Calculated properties

H-covered 4H-SiC(0001) with bilayer steps, apart from the reacting sites, reaction SiCl3CH3(g) → SiCl2CH3* + Cl* (dissociative adsorption; SiCl2CH3 goes to the C atom and Cl to the Si atom) at an atom of a step's edge and a top atom bonded to it (bare C and bare Si), surface supercell of 2.62 nm² by HSE06-D3(BJ)//r2SCAN+rVV10 (remark: r2SCAN+rVV10 missed its lab check on barriers) => Ea from the adsorbed state 0.30 eV, ETS − E(separated reactants) -0.61 eV, backward reaction barrier 1.71 eV, overall activation energy, largest rise from any state to a later one 0.30 eV
gas-phase dissociative ionization e⁻ + Ta(NtBu)(NEt2)3 → Ta(NEt2)3⁺ + NtBu + 2 e⁻ by PBE0-D3(BJ)//ωB97X-D3(BJ) (remark: not checked against measurements) => thermochemical reaction threshold ΔE(0 K) 10.69 eV
[MnCl2(OH)(H2O)]- in aqueous media, tetrahedral, sextet by B3LYP-D4/C-PCM with no outer waters => bond distance d(O–H) for the H with the most positive atomic charge 0.972 angstrom, E_ZPE 97.1 kJ/mol, coordination number of Mn 4
the gas-phase dissociative electron attachment e⁻ + MoO(NMe2) → Mo(NMe2) + O⁻ by B2GP-PLYP-D3(BJ)//ωB97X-D3(BJ) (remark: not checked against measurements) => thermochemical reaction threshold ΔE(0 K) 5.53 eV
hydroxylated m-ZrO2(-111) (4.5 bridging OH nm⁻²), reaction O-Zr(C5H5)(NMe2)2* + O → O-Zr(C5H5)(NMe2)(NMeCH2)* + OH (hydrogen abstraction by a radical; following O-H* + ZrCp(NMe2)3 → O-Zr(C5H5)(NMe2)2* + HNMe2; the grafted Zr is bonded to two O of the surface), surface supercell of 1.33 nm² by r2SCAN+rVV10 => difference in zero-point energy between the separated products and the separated reactants (products minus reactants) -0.12 eV
one Cl atom replacing one O atom in amorphous In-Ga-Zn oxide (In:Ga:Zn atomic ratio 2:3:1), n-type limit (EF at the CBM), references ½Cl2 and ½O2 by DD-PBE0 (remark: a learned potential made the glass; not checked against measurements; some of its traps are shallow in r2SCAN, and may ionise in a larger cell) => formation energy standard deviation among defect sites, charge -1 0.60 eV
W at the coincidence interface of Ru(0001) with Al-terminated α-Al2O3(0001), one solute per 0.76 nm² of interface, lattice-matched at 3:1 surface cells with a 30° twist, mismatch strain of -1.6% and -1.6% taken up by Al2O3 by RPBE (remark: the same calculation in r2SCAN missed its lab check; an idealized interface, with no sites tried inside the Al2O3; the cell's two interfaces act on each other across the thin layer) => Rice-Wang ΔW_sep per solute, solute retained on the cleaved Ru surface (< 0 embrittling) 0.03 eV
gaseous GeH3Br by PBE0-D3(BJ) => dipole moment of the molecule, μ 1.93 D, E_HOMO -8.21 eV, calculated HOMO-LUMO energy gap 7.25 eV, vibrational zero-point energy 63.2 kJ/mol, S° at T = 298 K 276 J/(mol K), harmonic wavenumber of the strongest infrared band 832 cm-1
all-amorphous HfO2-on-Al2O3 stack, O atom (bonded to 2 Hf at 1.93 to 1.94 Å with an angle of 154°; 5.7 Å from the defect's centre; 4.7 Å into the amorphous HfO2 from the interface) at an O vacancy (charge -1; spin moment 1 μB; 1.7 Å into the amorphous HfO2 from the interface) in a stack by HSE06 ΔSCF (remark: atoms' shifts narrowly missed their lab check; one small model of the interface; the mean of any spin-split line; includes a wider rearrangement of the stack) => defect-induced shift in the O 1s binding energy of the same atom 0.14 eV
InGaZnO4 (space group P2/m), F on O's site next to N on O's site, Ga and Zn ordered in rows, charge 0, on the O site with 2 Ga at 1.88 to 2.15 Å and 2 Zn at 1.97 Å and the O site with 2 Ga at 1.89 to 1.90 Å and 2 Zn at 1.99 to 2.34 Å, atom: Ga with 1 N at 1.90 Å and 4 O at 1.90 to 2.32 Å, 1.9 Å from the defect by PBEsol ΔSCF on r2SCAN geometries (remark: such values missed their lab check, which had only other elements) => Ga 2p core-level shift relative to the perfect crystal -0.37 eV
Y/H co-substituted tetragonal Hf0.5Zr0.5O2 of space group P42/nmc, with Y on 3.12% of cation sites and H on 1.56% of anion sites, zero pressure, one Zr16Hf15YO63H SQS by r2SCAN+rVV10 => average Bader charge of Y 2.23 e, average Bader charge of Hf 2.73 e, average Bader charge of Zr 2.70 e, average Bader charge of O -1.36 e, average Bader charge of H -0.64 e
gaseous Sb(OH)2⁺, singlet, cation of: dihydroxoantimony by ωB97X-D3(BJ) => ZPVE 0.737 eV, lowest harmonic frequency 239 cm-1, highest harmonic frequency 3820 cm-1
reaction H2* → 2 H* on Si-terminated tetragonal MoSi2(112) precovered with 14.5 O per nm², A = 1.24 nm² by rev-vdW-DF2 (remark: this method missed its lab check on clean surfaces' barriers; the layer has a lower arrangement that the search missed; the surface itself rearranges; may include a further rebuilding of the surface) => transition-state energy relative to the gas-phase reactant 1.00 eV
monoclinic HfO2, H–S complex (H_i–S_O), charge +1, at a 3-fold site of O, C1 symmetry, local vibrational mode: the 2nd highest of 2, a bend or wag of H across its bond to O by HSE06 at r2SCAN's lattice => harmonic vibrational wavenumber 930 cm-1
gaseous GaFCl⁻, singlet, anion of: chlorofluorogallium by ωB97X-D3(BJ) => ZPVE 0.056 eV
reaction CH2C(CH2)N* → CH2CN* + CH2* on Ni-terminated δ-Ni2Si(100) (axes b < a < c) by RPBE//rev-vdW-DF2 (remark: not checked against measurements) => reaction energy with each species adsorbed separately 0.22 eV